Computed values

1. P on Si's site with added H near the interface of SiO2 on Si0.75Ge0.25(001) strained to Si, distance from interface 1 into the Si₀.₇₅Ge₀.₂₅: 3.5 Å: TASK (remark: one site in one model; a metastable level in HSE06; the passivant doesn't stay bonded at the defect; the same calculation in HSE06 missed its lab check) (+2/+1) charge transition level above the VBM of Si₀.₇₅Ge₀.₂₅ 0.06 eV
2. interstitial O near the interface of HfO2/SiO2 on Si0.75Ge0.25(001) strained to Si, 0.0 Å into the Si0.75Ge0.25 from interface 1, the upper (001) face of Si0.75Ge0.25 against SiO2, bonded to 2 Si at charge 0, bonded to 2 Si at charge -2: DFT-r2SCAN (remark: one site in one model; one charge is only metastable; its rebonding leaves an atom further out short of a bond; the defect moves or rebonds away from this site; not converged with the cell's size; the same calculation in HSE06 missed its lab check) (0/-1) charge transition level above the VBM of Si₀.₇₅Ge₀.₂₅ 2.63 eV, (0/-2) charge transition level above the VBM of Si₀.₇₅Ge₀.₂₅ 1.70 eV
3. Te on Si's site near the interface of pseudomorphic Si0.75Ge0.25 on Si(001), 2.0 Å into the Si from interface 1, Si coordination 4: TASK (remark: one site in one model; the same calculation in HSE06 missed its lab check) (+2/+1) charge transition level above the VBM of Si₀.₇₅Ge₀.₂₅ 0.32 eV, (+1/0) charge transition level above the VBM of Si₀.₇₅Ge₀.₂₅ 0.62 eV